Q: What does r2SCAN+rVV10 give for PbIn<sub>4</sub>Ge<sub>3</sub>Te<sub>4</sub> [Pm, monoclinic] (biaxially strained by +0.75% in the (001) plane)?
A: The strain energy E<sub>s</sub> is 0.893 meV/atom and the half-trace of the in-plane stress tensor (compression negative) is 0.478 GPa.

Q: What does r2SCAN+D3(BJ) give for triclinic C12H12Br2Cl2AuN2 [P-1, triclinic] (ε_[100] = +1.2%, uniaxial)?
A: The unit-cell parameter a is 6.383 Å, the b lattice parameter is 7.239 Å, the c lattice constant is 9.579 Å, the crystallographic density D<sub>x</sub> is 2.653 g/cc, the average nearest-neighbor distance is 1.312 Å and the minimum first-shell distance around Cl is 1.720 Å.

Q: What does r2SCAN+D3(BJ) give for Sn<sub>2</sub>ZrS<sub>6</sub> [R-3, rhombohedral]?
A: The m<sub>e</sub>* is 0.52 mₑ.

Q: What does r2SCAN0 give for ZnHgCd<sub>2</sub>Se<sub>4</sub> [Ima2, orthorhombic]?
A: The calculated band gap E<sub>g</sub> is 2.02 eV.

Q: What does mBEEF give for Al<sub>5</sub>Ru<sub>6</sub>Ge [Cmmm, orthorhombic]?
A: The calculated band gap E<sub>g</sub> is 0.00 eV.

Task: estimate the SCAN result for InAl<sub>5</sub>P<sub>2</sub>As<sub>4</sub> [P3m1, trigonal] (under uniaxial strain of +2% in the [1-100] direction).
Answer: m<sub>e</sub>* 0.34 mₑ

Task: estimate the DFT-r2SCAN result for gamma-ZrH [P42/mmc] (+1.6% biaxial strain in the (001) plane).
Answer: perpendicular strain ε<sub>⊥</sub> along the (001) normal -1.442 %

Q: What does PET-OMat-S (machine-learned potential) give for Co<sub>3</sub>Mn [P-6m2, hexagonal]?
A: The incompressibility is 72 GPa.

Q: What does DFT-r2SCAN give for Sn<sub>2</sub>Pb<sub>3</sub>MgS<sub>6</sub> [P3m1, trigonal]?
A: The crystallographic density D<sub>x</sub> is 6.096 g/cc, the average nearest-neighbor distance is 2.872 Å, the unit-cell parameter a is 4.083 Å, the c lattice constant is 20.29 Å and the mean distance d<sub>avg</sub> of the 6 nearest atoms from the S site is 2.904 Å.

Q: What does MACE-MPA-0 (machine-learned potential) give for Zn<sub>2</sub>Rh<sub>4</sub>HfSi [P4/mmm, tetragonal]?
A: The C<sub>44</sub> is 99.32 GPa, the ν<sub>VRH</sub> is 0.345, the isotropic aggregate V<sub>P</sub> is 5.330 km s⁻¹, the v<sub>t</sub> (polycrystal) is 2.594 km s⁻¹ and the Debye temperature Θ<sub>D</sub> from the average sound velocity is 358.0 K.

Task: estimate the DFT-r2SCAN result for LiAuPd<sub>6</sub> [P4/mmm, tetragonal].
Answer: C<sub>33</sub> 184.0 GPa, C<sub>44</sub> 65.08 GPa, ν<sub>VRH</sub> 0.366, isotropic aggregate V<sub>P</sub> 4.268 km s⁻¹, v<sub>t</sub> (polycrystal) 1.959 km s⁻¹ and Debye temperature Θ<sub>D</sub> from the average sound velocity 267.2 K

Q: What does evGW0@PBEsol give for gold(III) chloride [P2<sub>1</sub>/c, monoclinic] (under 4 GPa)?
A: The calculated direct gap E<sub>g</sub>,dir is 2.940 eV.

Q: What does PBEsol+DMFT give for La2Pd3CuSi4 [P-4m2]?
A: The maximum PM-phase persistent d-shell moment is 0.000 μB, the maximum instantaneous local moment of a d shell is 0.788 μB and the m*/m<sub>band</sub> is 1.004.

Q: What does DFT (LDA) give for Ti2Ga [Cmcm] (remark: doubtful: the average over energy may be far from the value at the Fermi level itself, and can even change the other way)?
A: The average DOS within approximately ±0.2 eV of the Fermi level is 1.045 states/eV per atom.

Q: What does r2SCAN+D3(BJ) give for Sb<sub>8</sub>Se<sub>5</sub>STe<sub>6</sub> [Cm, monoclinic] (under uniaxial strain of +3% in the [100] direction)?
A: The unit-cell parameter a is 40.99 Å, the b lattice parameter is 4.119 Å, the c lattice constant is 7.155 Å, the crystallographic density D<sub>x</sub> is 5.967 g/cc, the average nearest-neighbor distance is 2.851 Å and the minimum first-shell distance around Se is 2.726 Å.

Q: What does DFT-HSE06 give for Al4SiO8 [C2/m]?
A: The atomic volume is 9.5 Å3/atom.